Relaxed structures from a DFT study of one H2 molecule in amorphous In2O3

They can include metastable forms, forms that only their symmetry keeps from distorting, and reference structures, such as a clean host or a free molecule. Many lattices were held, and may come from another functional. Learned potentials proposed many of the starting structures, and made any amorphous part.

A cell of the film with one added H2 (2 H, 42 In and 63 O atoms), relaxed in r2SCAN+rVV10:
107
Lattice="11.0326 0.1189 -0.1211 0.1202 11.4034 -0.1366 -0.1226 -0.1391 10.7845" pbc="T T T"
In 6.086 0.4 -0.043
H 7.731 4.922 -0.009
In 10.425 6.938 -0.006
O 10.668 11.507 -0.048
O 9.921 3.316 0.283
O 3.838 2.956 0.542
In 5.005 6.378 0.461
In 0.624 9.628 0.486
In 2.268 4.395 0.644
O 1.391 7.576 0.575
O 4.193 11.388 0.636
O 6.125 4.587 0.938
In 8.189 2.572 1.019
O 9.751 8.861 1.005
O 6.866 7.307 1.098
O 7.12 10.262 1.098
O 4.24 8.293 1.216
In 0.142 1.74 1.264
O 9.481 6.18 1.634
O 6.487 1.611 1.671
O 3.462 5.717 2.02
In 5.153 3.107 2.179
O 1.05 3.723 2.23
O 9.426 1.246 2.343
O 1.779 9.739 2.323
In 2.366 7.627 2.396
In 5.994 8.788 2.432
In 8.556 10.811 2.513
In 7.333 5.595 2.586
In 3.39 11.324 2.557
O 8.479 3.799 2.745
O 1.363 1.049 2.814
In 10.497 4.981 2.958
In 9.647 7.949 3.029
O 4.065 1.822 3.432
O 0.517 6.897 3.533
O 7.806 8.968 3.479
O 5.061 10.292 3.548
O 5.881 6.988 3.645
O 5.798 4.324 3.797
In 2.067 2.807 3.88
O 10.13 9.934 3.87
In 4.188 5.744 4.127
O 8.697 6.331 4.121
In 0.872 10.828 4.074
In 9.071 2.303 4.212
O 7.726 0.492 4.385
O 3.165 7.623 4.352
O 10.607 3.789 4.625
O 2.799 11.102 4.62
In 5.649 0.67 4.682
O 2.35 4.799 4.657
O 10.496 0.911 5.245
In 7.223 7.518 5.211
In 3.835 9.435 5.341
In 1.292 7.085 5.532
In 9.143 10.82 5.706
O 2.282 2.233 5.84
O 8.191 3.179 5.926
In 6.253 4.094 5.911
O 5.452 2.187 6.057
O 1.8 9.056 6.119
In 9.656 4.874 6.276
O 4.57 5.293 6.263
O 8.148 9.007 6.342
O 5.015 10.971 6.346
O 10.476 6.831 6.43
O 5.438 8.33 6.402
O 7.461 5.856 6.527
In 2.482 4.258 6.713
In 0.567 1.651 6.93
In 3.851 1.324 7.128
O 7.746 0.294 7.338
O 2.301 6.284 7.264
O 0.463 3.769 7.362
O 10.483 10.33 7.353
In 6.542 10.001 7.528
In 4.451 6.915 7.606
In 9.635 8.292 7.747
In 7.889 2.34 7.926
O 2.037 0.436 7.957
In 1.485 9.782 8.024
O 10.02 1.741 8.226
O 3.22 3.07 8.212
O 6.334 3.769 8.339
O 9.001 4.306 8.288
In 7.414 5.608 8.627
O 3.213 8.269 8.721
O 8.331 9.622 8.961
In 9.289 -0.007 9.135
O 4.72 1.2 9.241
In 10.734 3.542 9.22
O 5.753 6.692 9.247
O 0.283 8.215 9.154
In 1.827 6.707 9.283
O 8.763 7.048 9.372
O 5.765 9.787 9.494
In 4.71 3.451 9.563
O 7.69 1.333 9.944
In 2.74 1.001 10.042
O 3.418 5.343 9.983
O 2.026 10.353 10.028
O 0.587 5.181 10.159
In 3.891 9.383 10.337
O 1.253 2.349 10.457
In 7.607 8.549 10.543
H 8.341 4.705 10.567

A cell of the film with one added H2 (2 H, 42 In and 63 O atoms), relaxed in r2SCAN+rVV10:
107
Lattice="11.0326 0.1189 -0.1211 0.1202 11.4034 -0.1366 -0.1226 -0.1391 10.7845" pbc="T T T"
O 10.69 11.503 -0.082
In 6.084 0.404 -0.032
In 10.414 6.901 0.02
O 9.884 3.361 0.278
In 5.035 6.336 0.447
O 3.86 2.931 0.542
In 0.616 9.605 0.454
In 2.284 4.366 0.643
O 1.368 7.543 0.595
O 4.186 11.39 0.633
O 6.297 4.503 0.835
In 8.101 2.723 0.974
O 9.745 8.85 1.005
O 6.855 7.293 1.119
O 7.107 10.252 1.102
In 0.08 1.753 1.251
O 4.247 8.255 1.261
O 9.445 6.171 1.649
O 6.501 1.604 1.694
O 3.521 5.672 2.012
In 5.169 3.12 2.164
O 1.038 3.752 2.225
O 9.406 1.268 2.321
O 1.772 9.753 2.284
In 2.371 7.629 2.391
In 5.992 8.783 2.454
In 8.537 10.843 2.495
In 7.363 5.614 2.57
In 3.377 11.338 2.555
O 1.354 1.082 2.783
O 8.494 3.818 2.771
In 10.497 5.002 2.983
In 9.641 7.971 3.035
O 4.053 1.838 3.414
O 0.512 6.914 3.544
O 7.802 8.991 3.492
O 5.044 10.31 3.525
O 5.895 6.996 3.675
O 5.815 4.342 3.762
In 2.064 2.836 3.858
O 10.12 9.952 3.86
In 0.83 10.892 3.994
In 4.198 5.755 4.124
O 8.706 6.349 4.142
In 9.07 2.317 4.198
O 3.165 7.635 4.334
O 7.729 0.511 4.38
In 5.658 0.71 4.634
O 10.616 3.798 4.641
O 2.747 11.077 4.614
O 2.351 4.824 4.653
O 10.475 0.924 5.233
In 7.226 7.515 5.237
In 3.848 9.448 5.325
In 1.307 7.086 5.546
In 9.123 10.82 5.689
O 2.265 2.247 5.813
O 8.201 3.189 5.931
In 6.272 4.115 5.902
O 5.438 2.23 6.013
O 4.583 5.303 6.248
O 1.914 8.986 6.24
In 9.647 4.888 6.29
O 5.069 11.022 6.258
O 10.483 6.838 6.447
O 5.421 8.345 6.439
O 8.142 9.01 6.352
O 7.473 5.863 6.571
In 2.474 4.26 6.703
In 0.539 1.682 6.906
In 3.842 1.35 7.08
O 7.741 0.292 7.345
O 2.308 6.268 7.274
O 10.451 10.33 7.333
O 0.449 3.786 7.372
In 6.537 10.01 7.53
In 4.473 6.879 7.631
In 9.624 8.282 7.763
O 1.988 0.488 7.945
In 7.882 2.338 7.922
H 3.85 10.388 7.864
H 3.778 9.65 7.997
In 1.414 9.835 8.027
O 10.007 1.742 8.224
O 3.225 3.068 8.19
O 6.325 3.755 8.312
O 8.99 4.294 8.327
In 7.421 5.564 8.689
O 3.3 8.073 8.92
O 8.342 9.608 8.969
In 9.262 0 9.138
O 4.702 1.168 9.216
In 10.727 3.534 9.231
O 0.287 8.224 9.158
In 1.813 6.666 9.295
O 5.793 6.671 9.269
O 8.759 7.024 9.407
In 4.716 3.422 9.55
O 5.788 9.769 9.52
O 7.668 1.351 9.945
In 2.723 0.984 10.026
O 3.447 5.276 9.994
O 2.05 10.318 9.998
O 0.592 5.163 10.168
In 3.91 9.363 10.402
O 1.246 2.342 10.473
In 7.592 8.538 10.546

A cell of the film with one added H2 (2 H, 42 In and 63 O atoms), relaxed in r2SCAN+rVV10:
107
Lattice="11.0326 0.1189 -0.1211 0.1202 11.4034 -0.1366 -0.1226 -0.1391 10.7845" pbc="T T T"
In 6.071 0.402 -0.035
In 10.374 6.995 0.027
O 10.515 0.115 0.085
O 9.865 3.384 0.29
In 5.028 6.37 0.444
O 3.797 2.981 0.524
In 0.606 9.661 0.507
In 2.25 4.434 0.644
O 1.378 7.621 0.583
O 4.173 11.388 0.639
O 6.217 4.474 0.714
In 8.085 2.707 0.961
O 9.732 8.899 1.035
O 6.845 7.287 1.106
O 7.096 10.254 1.086
O 4.242 8.3 1.212
In 0.068 1.767 1.26
O 9.414 6.209 1.649
O 6.462 1.621 1.674
O 3.502 5.717 2.006
In 5.13 3.128 2.149
O 1.031 3.743 2.204
O 9.365 1.286 2.303
O 1.775 9.761 2.337
In 2.37 7.65 2.387
In 5.984 8.805 2.434
In 8.568 10.82 2.471
In 7.353 5.633 2.573
In 3.359 11.353 2.556
O 8.452 3.833 2.743
O 1.313 1.061 2.808
In 10.476 4.988 2.921
In 9.639 7.968 3.059
O 4.026 1.854 3.401
O 0.51 6.908 3.521
O 7.796 8.988 3.475
O 5.037 10.31 3.536
O 5.882 7.011 3.643
O 5.801 4.359 3.726
In 2.023 2.812 3.864
O 10.125 9.949 3.872
In 4.186 5.771 4.104
In 0.868 10.84 4.096
In 9.052 2.313 4.18
O 8.697 6.344 4.157
O 3.15 7.645 4.346
O 7.727 0.492 4.362
In 5.652 0.684 4.63
O 10.602 3.79 4.583
O 2.347 4.81 4.601
O 2.796 11.141 4.632
O 10.475 0.925 5.239
In 7.204 7.528 5.223
In 3.827 9.457 5.334
In 1.271 7.122 5.528
In 9.124 10.829 5.69
O 2.254 2.257 5.841
O 8.185 3.205 5.901
In 6.236 4.113 5.894
O 5.45 2.2 5.99
O 1.779 9.096 6.107
In 9.621 4.907 6.237
O 4.567 5.342 6.212
O 8.133 9.021 6.341
O 5.02 10.988 6.33
O 10.465 6.858 6.434
O 5.418 8.349 6.399
O 7.441 5.872 6.544
In 2.465 4.286 6.638
In 0.529 1.674 6.923
In 3.855 1.323 7.09
O 7.735 0.309 7.327
O 0.401 3.79 7.308
O 2.28 6.291 7.262
O 10.463 10.356 7.353
In 6.529 10.016 7.52
In 4.434 6.926 7.601
In 9.612 8.308 7.752
In 7.888 2.355 7.896
O 2.028 0.491 7.968
In 1.46 9.817 8.02
O 3.472 3.161 8.058
O 10 1.767 8.239
O 6.34 3.777 8.278
O 8.977 4.336 8.297
In 7.394 5.602 8.653
O 3.188 8.293 8.7
H 2.247 3.739 8.894
H 1.712 4.278 9.026
O 8.309 9.635 8.957
In 9.258 0.012 9.136
In 10.677 3.583 9.236
O 5.761 6.746 9.235
O 0.256 8.237 9.154
O 4.685 1.206 9.258
In 1.798 6.741 9.294
O 8.717 7.06 9.396
O 5.743 9.791 9.488
In 4.815 3.423 9.615
O 7.648 1.362 9.928
O 3.418 5.412 10.007
O 2.004 10.36 10.025
In 2.712 0.992 10.075
O 0.508 5.245 10.224
In 3.867 9.382 10.335
O 1.204 2.334 10.46
In 7.524 8.547 10.504

A cell of the film with one added H2 (2 H, 42 In and 63 O atoms), relaxed in r2SCAN+rVV10:
107
Lattice="11.0326 0.1189 -0.1211 0.1202 11.4034 -0.1366 -0.1226 -0.1391 10.7845" pbc="T T T"
In 6.115 0.39 -0.034
In 10.454 6.894 0.032
O 10.686 11.484 -0.044
O 9.93 3.342 0.303
In 5.08 6.327 0.448
In 0.648 9.609 0.476
O 3.898 2.943 0.553
O 1.423 7.564 0.566
O 4.224 11.37 0.638
In 2.325 4.35 0.683
O 6.314 4.504 0.847
In 8.147 2.682 0.982
O 9.787 8.817 1.008
O 6.891 7.285 1.109
O 7.144 10.236 1.097
O 4.278 8.254 1.207
In 0.121 1.723 1.278
O 9.463 6.141 1.638
O 6.531 1.585 1.687
O 3.549 5.673 2.014
In 5.211 3.095 2.177
O 9.423 1.251 2.337
O 1.081 3.695 2.258
O 1.81 9.72 2.312
In 2.418 7.612 2.373
In 6.018 8.769 2.439
In 8.565 10.822 2.511
In 7.386 5.591 2.562
In 3.408 11.312 2.553
O 1.378 1.031 2.81
O 8.506 3.789 2.773
In 10.521 4.956 2.949
In 9.674 7.94 3.048
O 4.088 1.813 3.42
O 0.553 6.874 3.481
O 7.831 8.963 3.48
O 5.078 10.278 3.546
O 5.912 6.974 3.653
O 5.832 4.315 3.783
In 2.105 2.784 3.884
O 10.15 9.928 3.866
In 4.223 5.729 4.132
O 8.71 6.321 4.125
In 0.889 10.825 4.058
In 9.088 2.29 4.209
O 3.196 7.608 4.33
O 7.74 0.481 4.396
O 10.612 3.796 4.642
O 2.815 11.088 4.619
In 5.663 0.66 4.678
O 2.375 4.798 4.666
O 10.51 0.903 5.242
In 7.249 7.499 5.222
In 3.86 9.422 5.338
In 1.336 7.066 5.488
In 9.158 10.807 5.703
O 2.291 2.222 5.843
O 8.202 3.157 5.936
In 6.272 4.078 5.921
O 5.447 2.181 6.044
O 1.851 9.021 6.128
In 9.622 4.874 6.249
O 4.595 5.286 6.266
O 10.44 6.904 6.261
O 5.037 10.959 6.343
O 5.455 8.311 6.404
O 8.157 9 6.35
O 7.508 5.838 6.561
In 2.481 4.242 6.72
In 0.574 1.632 6.934
In 3.86 1.307 7.125
O 7.768 0.279 7.349
O 2.293 6.265 7.278
O 10.505 10.323 7.343
O 0.457 3.741 7.37
In 6.558 9.988 7.53
In 4.473 6.896 7.613
In 9.657 8.3 7.746
H 10.948 6.197 7.822
In 7.914 2.322 7.94
O 2.05 0.417 7.954
In 1.508 9.761 8.021
O 10.046 1.722 8.248
O 3.228 3.053 8.215
O 6.345 3.753 8.315
O 9.007 4.268 8.337
H 10.771 5.875 8.482
In 7.439 5.565 8.682
O 3.249 8.234 8.739
O 8.363 9.599 8.968
In 9.425 11.381 9.008
O 4.733 1.18 9.24
O 5.799 6.691 9.247
O 0.316 8.225 9.151
In 10.765 3.516 9.252
In 1.872 6.684 9.328
O 8.79 7.017 9.406
O 5.794 9.782 9.494
In 4.736 3.419 9.55
O 7.704 1.335 9.947
In 2.756 0.968 10.043
O 3.478 5.314 9.985
O 2.062 10.329 10.024
O 0.663 5.123 10.283
In 3.929 9.363 10.342
O 1.278 2.309 10.492
In 7.649 8.527 10.557

A cell of the film with one added H2 (2 H, 42 In and 63 O atoms), relaxed in r2SCAN+rVV10:
107
Lattice="11.0114 0.0667 -0.1634 0.0667 11.1429 -0.1316 -0.1634 -0.1316 11.095" pbc="T T T"
O 8.814 7.966 -0.199
O 6.416 5.586 0.005
In 6.1 3.54 0.207
In 4.455 9.739 0.185
O 0.347 7.844 0.29
O 3.965 3.912 0.452
O 3.214 0.51 0.58
O 0.267 10.581 0.617
In 7.622 0.734 0.727
In 9.714 3.341 0.783
O 2.96 8.491 0.777
In 10.077 6.603 1.145
In 7.277 8.354 1.135
In 4.57 5.947 1.231
O 0.79 2.274 1.399
In 2.034 4.024 1.439
O 8.208 10.131 1.616
O 6.152 2.026 1.723
In 1.256 9.107 1.845
O 10.952 4.784 1.903
O 9.045 1.678 2.12
O 5.189 10.204 2.117
O 2.692 5.878 2.213
O 5.71 7.468 2.199
In 4.359 1.022 2.421
O 8.512 7.205 2.541
O 8.308 4.38 2.62
O 5.578 4.66 2.737
O 3.022 2.715 2.892
O 0.177 7.56 3.035
In 9.317 10.931 3.142
In 1.308 1.409 3.247
O 0.385 10.584 3.267
In 7.366 2.641 3.391
In 6.947 6.035 3.458
O 2.602 8.607 3.635
In 4.712 8.808 3.597
In 10.115 4.443 3.786
O 2.873 0.202 4.01
In 1.926 6.587 4.035
In 4.454 3.666 4.154
O 5.372 1.782 4.294
In 9.658 7.827 4.318
O 8.159 1.082 4.557
O 0.303 2.697 4.554
O 5.436 7.084 4.82
O 8.729 9.639 4.822
O 2.999 4.839 5.01
In 1.487 9.859 4.975
O 8.757 3.64 5.165
O 0.321 5.602 5.173
O 8.147 6.6 5.245
O 5.444 9.937 5.225
In 4.099 0.583 5.729
O 5.875 4.371 5.749
In 9.762 1.907 5.815
In 7.159 11.059 5.813
O 0.068 8.448 5.954
O 0.09 0.151 6.065
In 1.528 3.73 6.096
O 2.587 7.276 6.085
In 4.272 5.955 6.323
In 6.683 7.897 6.312
O 2.871 2.145 6.513
O 2.682 10.446 6.626
In 8.139 4.929 6.661
In 9.961 9.972 7.017
In 0.708 6.722 7.134
O 8.731 0.655 7.201
O 5.654 0.988 7.155
O 7.423 9.505 7.316
O 0.055 2.716 7.397
In 5.724 3.069 7.478
In 1.374 0.963 7.624
O 4.974 7.63 7.611
O 10.009 5.593 7.681
In 3.226 8.75 7.692
O 7.766 3.304 7.933
O 1.726 4.846 7.893
O 7.281 6.423 7.971
O 4.647 4.867 8.084
O 9.86 8.415 8.415
O 1.678 7.778 8.653
O 0.184 10.948 8.809
In 8.65 1.699 9.008
O 4.222 10.081 9.012
In -0.009 4.093 9.119
In 6.474 9.97 9.075
In 8.952 6.665 9.2
In 5.608 6.461 9.339
O 2.201 1.912 9.391
O 5.026 2.71 9.457
In 3.198 4.159 9.476
H 1.61 9.891 9.569
In 4.032 0.964 9.831
O 8.363 10.898 9.825
O 10.362 2.417 9.995
H 2.085 9.77 10.148
In 9.985 9.473 10.205
O 3.763 6.23 10.301
O 5.93 8.389 10.432
O 9.574 5.123 10.537
In 1.869 6.947 10.535
O 1.402 4.767 10.58
O 5.723 0.061 10.773
In 0.903 0.886 10.806
O 7.788 2.501 10.819

A cell of the film with one added H2 (2 H, 42 In and 63 O atoms), relaxed in r2SCAN+rVV10:
107
Lattice="11.0114 0.0667 -0.1634 0.0667 11.1429 -0.1316 -0.1634 -0.1316 11.095" pbc="T T T"
O 6.414 5.632 0.031
In 4.343 9.76 0.124
O 0.205 7.822 0.241
In 6.136 3.584 0.278
O 3.362 0.649 0.501
O 3.977 3.926 0.491
O 0.545 10.544 0.555
In 7.646 0.732 0.711
In 9.805 3.212 0.802
O 2.915 8.426 0.79
In 7.269 8.293 1.077
In 4.526 5.98 1.233
In 10.141 6.491 1.186
O 0.836 2.215 1.373
In 2.058 3.994 1.464
O 8.157 10.121 1.626
O 6.175 1.986 1.704
O 10.939 4.673 1.919
In 1.242 9.057 1.862
O 5.092 10.201 2.076
O 9.054 1.654 2.185
O 2.655 5.863 2.238
O 5.703 7.452 2.217
In 4.341 1.049 2.381
O 8.533 7.184 2.424
O 8.258 4.381 2.685
O 5.545 4.65 2.732
O 2.997 2.708 2.936
O 0.185 7.483 3.007
In 1.271 1.381 3.248
H 6.869 9.54 3.194
In 9.268 10.9 3.18
O 0.333 10.543 3.258
In 7.343 2.609 3.425
In 6.917 6.034 3.443
O 2.587 8.574 3.648
In 4.684 8.823 3.6
In 10.072 4.403 3.811
H 7.118 9.111 3.763
O 2.844 0.173 3.961
In 1.921 6.57 4.077
In 4.432 3.68 4.176
O 5.36 1.797 4.284
In 9.681 7.775 4.298
O 8.093 1.026 4.612
O 0.265 2.67 4.555
O 5.396 7.107 4.838
O 8.817 9.607 4.9
O 2.978 4.85 5.034
In 1.494 9.862 4.957
O 8.721 3.606 5.2
O 0.275 5.588 5.169
O 8.118 6.62 5.199
O 5.409 9.977 5.269
In 4.056 0.606 5.68
In 9.749 1.892 5.835
O 5.867 4.4 5.765
O 0.125 8.415 5.872
In 7.004 -0.017 6.1
O 0.091 0.152 6.069
In 1.483 3.75 6.105
O 2.555 7.27 6.136
In 6.614 7.924 6.34
O 2.818 2.157 6.419
In 4.238 5.973 6.354
O 2.696 10.449 6.58
In 8.119 4.958 6.652
In 9.929 9.946 6.854
O 8.729 0.651 7.244
O 5.508 1.057 7.217
In 0.68 6.764 7.174
O 0.048 2.705 7.407
O 7.413 9.504 7.352
In 5.737 3.125 7.515
In 1.423 0.962 7.618
O 4.916 7.645 7.641
O 9.982 5.607 7.674
In 3.159 8.777 7.74
O 7.785 3.322 7.935
O 1.691 4.876 7.905
O 7.259 6.454 7.963
O 4.602 4.855 8.097
O 9.925 8.428 8.263
O 1.6 7.832 8.726
O 0.381 10.94 8.856
In 8.701 1.756 9.031
In -0.013 4.123 9.109
In 8.97 6.739 9.176
O 3.704 10.108 9.204
O 2.354 1.982 9.312
In 5.558 6.446 9.344
In 7.054 9.64 9.373
O 5.137 2.747 9.522
In 3.185 4.107 9.517
In 4.243 0.916 9.63
O 8.652 11.002 9.9
O 10.439 2.45 9.988
In 10.322 9.551 10.004
O 3.713 6.182 10.295
O 9.527 5.231 10.536
O 5.762 8.317 10.479
O 8.41 8.265 10.487
O 5.881 -0.083 10.58
O 1.367 4.753 10.622
In 1.822 6.92 10.553
In 1.146 0.884 10.761
O 7.843 2.532 10.869

A cell of the film with one added H2 (2 H, 42 In and 63 O atoms), relaxed in r2SCAN+rVV10:
107
Lattice="11.0114 0.0667 -0.1634 0.0667 11.1429 -0.1316 -0.1634 -0.1316 11.095" pbc="T T T"
O 6.359 5.685 0.114
In 4.345 9.773 0.114
O 0.237 7.857 0.248
In 6.117 3.603 0.334
O 3.395 0.676 0.491
O 3.975 3.945 0.494
O 0.61 10.547 0.578
In 7.621 0.716 0.741
In 9.801 3.173 0.838
O 2.962 8.386 0.798
In 7.264 8.303 1.082
In 4.495 6.037 1.239
In 10.169 6.507 1.167
O 0.838 2.209 1.384
In 2.062 3.991 1.466
O 6.172 1.99 1.734
O 8.059 10.117 1.716
O 10.942 4.669 1.9
In 1.279 9.049 1.872
O 5.081 10.213 2.062
O 9.049 1.622 2.202
O 2.653 5.858 2.254
O 5.728 7.481 2.253
In 4.337 1.051 2.39
O 8.542 7.168 2.396
O 8.27 4.354 2.638
O 5.538 4.654 2.723
O 2.992 2.706 2.947
O 0.194 7.472 3.005
In 9.238 10.886 3.208
In 1.255 1.366 3.258
O 0.308 10.527 3.276
In 7.357 2.607 3.445
In 6.926 6.022 3.415
In 4.707 8.842 3.583
O 2.596 8.578 3.652
In 10.087 4.401 3.794
O 2.835 0.163 3.956
In 1.928 6.572 4.087
In 4.437 3.684 4.174
In 9.643 7.776 4.245
O 5.357 1.797 4.31
O 0.256 2.657 4.565
O 8.105 1.04 4.65
O 5.373 7.097 4.835
O 8.704 9.564 4.86
In 1.474 9.848 4.964
O 2.995 4.85 5.051
O 8.725 3.62 5.164
O 0.301 5.559 5.166
O 8.107 6.607 5.159
O 5.462 9.964 5.227
In 4.044 0.596 5.669
O 5.888 4.394 5.767
O 0.072 8.399 5.842
In 9.73 1.911 5.875
In 6.993 0.001 6.109
O 0.063 0.131 6.092
In 1.482 3.748 6.105
O 2.536 7.281 6.134
In 6.596 7.962 6.294
O 2.805 2.145 6.412
In 4.237 5.987 6.361
In 8.087 4.965 6.612
O 2.695 10.441 6.569
In 9.855 9.911 6.796
In 0.669 6.754 7.149
O 5.466 1.031 7.239
O 8.731 0.618 7.269
O 0.052 2.707 7.422
O 7.406 9.51 7.352
In 5.729 3.107 7.501
In 1.419 0.96 7.625
O 9.957 5.608 7.642
O 4.903 7.66 7.633
O 7.82 3.196 7.783
In 3.144 8.78 7.753
O 1.686 4.888 7.903
O 7.252 6.502 7.915
O 4.623 4.855 8.095
O 9.925 8.476 8.27
O 1.566 7.84 8.712
O 0.422 10.993 8.918
In 8.726 1.726 9.057
In -0.015 4.15 9.115
In 8.974 6.786 9.129
H 7.5 4.375 9.241
O 3.675 10.126 9.208
O 2.387 2.006 9.302
In 5.562 6.465 9.341
In 7.09 9.636 9.379
O 5.183 2.762 9.534
In 3.196 4.111 9.518
In 4.273 0.926 9.6
H 7.505 4.794 9.874
O 10.431 2.487 10.005
In 10.376 9.579 10.008
O 8.679 10.995 9.953
O 3.71 6.186 10.268
O 9.587 5.31 10.496
In 1.822 6.922 10.533
O 5.767 8.326 10.469
O 8.422 8.268 10.502
O 5.895 -0.084 10.559
O 1.38 4.759 10.625
In 1.196 0.901 10.775
O 7.835 2.516 10.892

A cell of the film with one added H2 (2 H, 42 In and 63 O atoms), relaxed in r2SCAN+rVV10:
107
Lattice="11.0114 0.0667 -0.1634 0.0667 11.1429 -0.1316 -0.1634 -0.1316 11.095" pbc="T T T"
O 6.404 5.633 0.03
In 4.302 9.725 0.096
O 0.189 7.818 0.237
In 6.125 3.581 0.27
O 3.322 0.637 0.508
O 3.972 3.922 0.478
O 0.523 10.54 0.559
In 7.642 0.716 0.708
In 9.785 3.23 0.812
O 2.888 8.393 0.788
In 7.267 8.288 1.066
In 4.528 5.986 1.226
In 10.137 6.492 1.191
O 0.817 2.219 1.388
In 2.056 3.992 1.464
O 8.171 10.085 1.628
O 6.16 1.976 1.695
O 10.948 4.682 1.926
In 1.226 9.056 1.862
O 5.004 10.159 2.035
O 9.029 1.639 2.166
O 5.727 7.46 2.232
O 2.674 5.851 2.255
In 4.327 1.04 2.371
O 8.525 7.177 2.422
O 8.282 4.369 2.678
O 5.561 4.643 2.713
O 3 2.708 2.929
H 6.691 10.731 2.943
O 0.171 7.489 3.014
In 9.259 10.924 3.181
In 1.276 1.388 3.262
O 0.331 10.557 3.264
In 7.348 2.617 3.413
In 6.923 6.024 3.45
H 6.62 0.079 3.642
O 2.581 8.579 3.643
In 4.686 8.805 3.59
In 10.098 4.427 3.825
O 2.861 0.181 3.971
In 1.92 6.576 4.081
In 4.437 3.69 4.164
O 5.364 1.811 4.273
In 9.635 7.823 4.275
O 0.289 2.686 4.569
O 8.183 1.117 4.659
O 5.369 7.08 4.824
O 8.732 9.638 4.858
O 2.991 4.852 5.037
In 1.496 9.868 4.956
O 8.765 3.668 5.225
O 0.307 5.59 5.191
O 8.1 6.652 5.195
O 5.481 9.913 5.246
In 4.092 0.595 5.677
O 5.879 4.399 5.754
In 9.778 1.935 5.867
O 0.085 8.438 5.856
In 7.141 11.11 5.944
O 0.113 0.161 6.078
In 1.514 3.753 6.122
O 2.539 7.28 6.135
In 6.584 7.974 6.295
O 2.859 2.157 6.442
In 4.234 5.977 6.357
O 2.726 10.445 6.565
In 8.091 4.983 6.656
In 9.954 9.966 6.88
O 5.568 1.039 7.159
In 0.657 6.774 7.165
O 8.764 0.654 7.262
O 0.09 2.707 7.428
O 7.433 9.502 7.356
In 5.733 3.105 7.494
In 1.453 0.955 7.625
O 4.912 7.653 7.629
O 9.977 5.605 7.682
In 3.152 8.773 7.738
O 7.779 3.323 7.931
O 1.698 4.889 7.919
O 7.249 6.471 7.961
O 4.609 4.846 8.089
O 9.938 8.42 8.262
O 1.592 7.833 8.719
O 0.385 10.931 8.854
In 8.677 1.763 9.04
In -0.018 4.123 9.114
In 8.96 6.737 9.174
O 3.694 10.12 9.192
O 2.338 1.99 9.331
In 5.556 6.442 9.332
In 7.03 9.64 9.362
O 5.137 2.731 9.505
In 3.18 4.111 9.506
In 4.212 0.926 9.695
O 8.636 11 9.901
O 10.421 2.453 9.997
In 10.301 9.543 10.011
O 3.707 6.183 10.287
O 9.512 5.228 10.546
In 1.803 6.906 10.54
O 5.746 8.309 10.471
O 8.393 8.267 10.471
O 5.931 11.048 10.464
O 1.358 4.752 10.629
In 1.103 0.893 10.766
O 7.829 2.531 10.874

A cell of the film with one added H2 (2 H, 42 In and 63 O atoms), relaxed in r2SCAN+rVV10:
107
Lattice="11.0114 0.0667 -0.1634 0.0667 11.1429 -0.1316 -0.1634 -0.1316 11.095" pbc="T T T"
O 6.424 5.589 0.023
In 6.147 3.541 0.216
In 4.33 9.685 0.166
O 0.213 7.771 0.287
O 3.998 3.872 0.471
O 3.315 0.608 0.624
O 0.516 10.486 0.583
In 7.632 0.691 0.688
In 9.802 3.21 0.792
O 2.924 8.342 0.849
In 7.261 8.311 1.101
In 4.558 5.928 1.242
In 10.138 6.449 1.225
O 0.841 2.178 1.392
In 2.082 3.94 1.473
O 6.184 1.962 1.667
O 8.106 10.112 1.675
O 10.975 4.641 1.938
In 1.253 9.008 1.895
O 9.064 1.627 2.116
O 5.136 10.146 2.072
O 5.739 7.415 2.237
O 2.698 5.8 2.265
In 4.394 1.004 2.419
O 8.536 7.18 2.433
O 8.315 4.362 2.695
O 5.594 4.612 2.728
O 3.029 2.679 2.958
O 0.198 7.436 3.05
In 9.317 10.901 3.127
In 1.331 1.336 3.252
O 0.382 10.511 3.279
In 7.376 2.593 3.377
In 6.953 5.998 3.461
In 4.726 8.779 3.592
O 2.618 8.531 3.678
In 10.134 4.371 3.837
O 2.902 0.126 3.99
In 1.949 6.523 4.1
O 5.413 1.772 4.244
In 4.478 3.659 4.179
In 9.653 7.799 4.286
O 8.205 1.066 4.565
O 0.326 2.62 4.565
O 8.776 9.626 4.811
O 5.407 7.06 4.851
In 1.53 9.808 4.995
O 3.031 4.816 5.062
O 8.795 3.603 5.234
O 0.351 5.515 5.216
O 8.14 6.605 5.208
O 5.545 9.896 5.208
In 4.133 0.561 5.671
In 9.82 1.866 5.834
O 5.905 4.379 5.764
In 7.22 11.045 5.832
O 0.091 8.389 5.891
O 0.148 0.093 6.098
In 1.55 3.691 6.125
O 2.548 7.245 6.172
In 6.631 7.93 6.322
In 4.257 5.964 6.375
O 2.9 2.102 6.478
O 2.782 10.396 6.6
In 8.126 4.936 6.661
In 9.961 9.913 6.924
O 5.688 1.052 7.026
O 8.78 0.633 7.223
In 0.667 6.712 7.183
O 7.591 9.441 7.317
O 0.117 2.645 7.421
In 5.758 3.082 7.495
In 1.475 0.893 7.649
O 9.998 5.543 7.71
O 4.923 7.657 7.657
In 3.122 8.736 7.825
H 5.462 10.612 7.762
O 1.73 4.82 7.928
O 7.79 3.32 7.97
O 7.27 6.441 7.971
O 4.642 4.828 8.106
H 5.204 9.96 8.064
O 9.97 8.339 8.3
O 1.589 7.739 8.763
O 0.347 10.873 8.846
In 8.699 1.719 9.014
In 0.021 4.056 9.11
In 8.974 6.674 9.207
In 5.574 6.421 9.347
In 7.089 9.592 9.343
O 2.308 1.942 9.375
O 3.426 10.111 9.359
O 5.11 2.654 9.477
In 3.196 4.083 9.506
In 4.142 0.893 9.836
O 8.651 10.958 9.894
O 10.434 2.4 9.994
In 10.324 9.473 10.03
O 3.727 6.15 10.309
O 5.922 10.998 10.432
O 8.413 8.226 10.508
O 5.765 8.295 10.464
O 1.375 4.703 10.64
O 9.525 5.175 10.585
In 1.823 6.853 10.599
In 1.085 0.829 10.785
O 7.841 2.492 10.839
